Calculated properties

Y6AgTe5 in C2/m | r2SCAN+rVV10 | ρλ product along the least favorable axis: 42.6 ×10⁻¹⁶ Ω m²
SrNiAuSn2 in P4/nmm | r2SCAN meta-GGA | ρλ product along the least favorable axis: 18.3 ×10⁻¹⁶ Ω m²